optB88-vdW//rev-vdW-DF2 run on (CH3)3CNH2 coadsorbed with EtCp on Rh(111) (EtCp preadsorbed at 1.9 nm⁻²), A = 1.57 nm² (remark: the same calculation in rev-vdW-DF2 missed its lab check on clean surfaces) finished: adsorption energy (negative if bound) = -1.30 eV
RPBE//rev-vdW-DF2 run on H2 adsorbed on Si-terminated MnP-type RhSi(011) (axes b < a < c) precovered with 15.2 H per nm², 1.58 nm² cell (remark: the same calculation in rev-vdW-DF2 missed its lab check on clean surfaces) finished: adsorption energy (negative if bound) = 0.02 eV, change in adsorption energy from the clean surface (positive if weaker) = 0.01 eV
optB88-vdW//rev-vdW-DF2 run on Ir(acac)3 adsorbed on Ir(211) precovered with 5.5 CH3 per nm², 1.82 nm² cell, acac: acetylacetonate (remark: the same calculation in rev-vdW-DF2 missed its lab check on clean surfaces) finished: adsorption energy (negative if bound) = -1.34 eV, change in adsorption energy from the clean surface (positive if weaker) = 1.98 eV
r²SCAN+rVV10//rev-vdW-DF2 run on CH3OH adsorbed on O-precovered Mo(110) with 6.2 O atoms per nm², A = 1.12 nm² (remark: the same calculation in rev-vdW-DF2 missed its lab check on clean surfaces) finished: adsorption energy (negative if bound) = -1.04 eV, change in adsorption energy from the clean surface (positive if weaker) = -0.07 eV
r²SCAN+rVV10 run on W(NtBu)2(NMe2)2 adsorbed on W(110), with half a layer of O in threefold hollows (2×1), intact molecule, surface coverage 0.59 nm^-2 (remark: not checked against measurements) finished: adsorption energy (negative if bound) = -2.18 eV
ωB97M-V//r²SCAN+rVV10 run on CO2 on wurtzite ZnO(0001) hydroxylated with 5.6 bridging OH per square nanometre, intact molecule, surface coverage 0.92 nm^-2 (remark: not checked against measurements; the slab has an unscreened polarization field; a bond of the surface opens) finished: adsorption energy (negative if bound) = -1.56 eV
RPBE//rev-vdW-DF2 run on atomic I adsorbed on Ru(0001) precovered with 1.9 chd per nm², 1.59 nm² cell, chd: 1,3-cyclohexadiene (remark: the same calculation in rev-vdW-DF2 missed its lab check on clean surfaces) finished: adsorption energy (negative if bound) = -2.73 eV
optB88-vdW//rev-vdW-DF2 run on CoCp2 adsorbed on Co/Si-terminated CoSi(100) precovered with 14.1 Si per nm², 1.56 nm² cell (remark: the same calculation in rev-vdW-DF2 missed its lab check on clean surfaces) finished: adsorption energy (negative if bound) = -1.28 eV, change in adsorption energy from the clean surface (positive if weaker) = 0.13 eV
HSE06-D3//r²SCAN+rVV10 run on thiophene adsorbed on Si(111), with one H on each top Si atom, intact molecule, surface coverage 0.87 nm^-2 (remark: not checked against measurements) finished: adsorption energy (negative if bound) = -0.42 eV
r²SCAN+rVV10 run on SiMeCl3 adsorbed on bare monoclinic HfO2(-111), coverage 0.76 per nm², intact (remark: not checked against measurements; at best metastable, as a reacted form is lower in r2SCAN+rVV10) finished: adsorption energy (negative if bound) = -1.56 eV
r²SCAN+rVV10//rev-vdW-DF2 run on Cu(dmap)2 adsorbed on Al-terminated θ-CuAl2(001) precovered with 5.5 C2H5 per nm², 1.83 nm² cell, dmap: 1-dimethylamino-2-propoxide (remark: the same calculation in rev-vdW-DF2 missed its lab check on clean surfaces; the surface itself rearranges; the layer rearranges into a higher form than its reference, and a lower one may exist; an adsorbed state may be short-lived; it may split as it lands) finished: adsorption energy (negative if bound) = -1.42 eV
rev-vdW-DF2//r²SCAN+rVV10 run on CHF3 on the clean rutile SnO2(110) surface, intact molecule, surface coverage 0.78 nm^-2 (remark: not checked against measurements; depends on the slab's thickness) finished: adsorption energy (negative if bound) = -0.54 eV